compound; space group; method; result
Hf2Fe3Ir; P63/mmc; r2SCAN; states at the Fermi level 0.53 per eV per atom
calcium lanthanum palladium phosphide (CaLaPd5P2); No. 123; r2SCAN; "absorption of a small sphere in water (400 to 700 nm) 20 μm²/μm³; absorption of a small sphere in water (700 to 1350 nm) 4.4 μm²/μm³"
potassium scandium plutonium chloride (KScPuCl6); No. 163; r²SCAN+rVV10; "energy above hull 41 meV/atom; cohesive energy 4.26 eV/atom; density 3.35 g/cm³; formation energy with spin-orbit coupling -2.375 eV/atom"
calcium rhodium platinum germanide (Ca2Rh3PtGe4); No. 115; r2SCAN; "electrons per atom (filled shells, Rh 4d) 8.5; band centre from the Fermi level (filled shells, Rh 4d) -2.88 eV; electrons per atom (filled shells, Pt 5d) 9.0; band centre from the Fermi level (filled shells, Pt 5d) -4.17 eV; electrons per atom (filled shells, Ge 4s) 1.5; band centre from the Fermi level (filled shells, Ge 4s) -9.29 eV"
C14H21NO4; P-1; r²SCAN+rVV10 shifted to the HSE06 gap; "refractive index at long wavelengths 1.74; electronic permittivity 3.02; refractive index at 589 nm 1.81; birefringence at long wavelengths 0.389; birefringence at 589 nm 0.517; Abbe number 12"
C16H11F3O; No. 2; r²SCAN+rVV10; "electrons per atom (filled shells, C 2p) 2.7; band centre from the valence band top (filled shells, C 2p) -4.88 eV; electrons per atom (filled shells, H 1s) 0.7; band centre from the valence band top (filled shells, H 1s) -5.51 eV; electrons per atom (filled shells, O 2p) 4.6; band centre from the valence band top (filled shells, O 2p) -2.90 eV"
yttrium platinum germanide (YPt5Ge); No. 123; r2SCAN; "unscreened plasma energy of free electrons 4.39 eV; least unscreened plasma energy over polarisations 3.55 eV; lowest plasmon 13.04 eV; sunlight absorbed by an opaque piece 44 %; daylight through a 10 nm film 13 %; width of hyperbolic range 0.00 eV"
BaSrCu2Sb2; P-3m1; r²SCAN+rVV10; "colour CIELAB (L*) 75; colour CIELAB (a*) -4; colour CIELAB (b*) 6; colour CIELAB (C*) 7"
yttrium palladium arsenide (Y5Pd2As); No. 140; r2SCAN; "reflectance (450 nm) 28 %; reflectance (550 nm) 51 %; reflectance (633 nm) 55 %; reflectance (650 nm) 56 %"
SnBaSiSe4; No. 11; r²SCAN+rVV10; volume 28.6 Å³ per atom
Zn2Fe(PO4)2; P-1; r²SCAN+U; volume 12.1 Å³ per atom
Cs2KLiSe2; Ibam; r²SCAN+rVV10; mean electron mass 0.31 electron masses
Sr2GeS4; No. 11; r²SCAN+rVV10 shifted to the HSE06 gap; "refractive index at 589 nm (along b) 2.26; refractive index at 589 nm (perpendicular to the bc plane) 2.27; refractive index at 589 nm (along c) 2.30"
Sr2SeCl2; No. 166; r²SCAN+rVV10; "electron density of states mass 1.6 m_e; effective density of conduction states at 300 K 5.3e+19 per cm³; distance to the next conduction band 1.70 eV; hole mass 2.0 m_e; hole density of states mass 4.4 m_e; effective density of valence states at 300 K 2.3e+20 per cm³"
Ti-Rh-Ga compound Ti6RhGa5; No. 71; r2SCAN; net moment 0.00 μB per atom
bismuth indium tantalum oxide (BiInTaO6); No. 102; r2SCAN; "wavelength (dip in reflectance) 430 nm; reflectance (dip in reflectance) 11 %"
AgCrTiSe4; Ima2; r2SCAN; "largest spin moment within a sphere 2.94 μB; best other order less best altermagnet -40 meV per magnetic atom"
La-Y-Cu-Bi compound LaYCu2Bi4; No. 99; r²SCAN+rVV10; mean interband ε2 from 800 to 2500 nm 20
Cu-In-Sn compound CuInSn; No. 216; r2SCAN; "permittivity at 633 nm (ε1) -37; permittivity at 633 nm (ε2) 39"
strontium tantalum nitride (Sr2TaN3); No. 15; r2SCAN; "mean Bader basin volume (Sr) 18.4 Å³; mean Bader basin volume (Ta) 12.3 Å³; mean Bader basin volume (N) 19.2 Å³"
Ca3Au7Sn3; P63/m; r2SCAN; "plasma frequency 3.86 eV; rms Fermi velocity 5.59 ×10⁵ m/s; resistivity times mean free path 20.7 ×10⁻¹⁶ Ω m²; lowest plasma frequency 3.31 eV; highest plasma frequency 4.11 eV; resistivity times mean free path along best axis 19.0 ×10⁻¹⁶ Ω m²"
Sc-Hf-Rh-Ga compound ScHfRhGa; No. 99; r2SCAN; "shear modulus 43.0 GPa; Young's modulus 115 GPa; Poisson ratio 0.34; density 9.26 g/cm³; hydrostatic bulk modulus 118 GPa; universal anisotropy index 0.75"
sodium copper fluoride (Na2CuF4); No. 14; r²SCAN+U; net moment 0.14 μB per atom
La-Mg-Rh-Ga compound La2MgRh4Ga3; No. 115; r2SCAN; "reflectance (450 nm) 57 %; reflectance (550 nm) 55 %; reflectance (633 nm) 53 %; reflectance (650 nm) 53 %"